Simulation summary

Compound; Symmetry; Case; Functional; Substitutional energy [eV]
orthorhombic Ru2TaTi; Cmmm; Hf atom occupying a Ti lattice site (site 2 of 2), 1 in 6; DFT-PBEsol; 0.23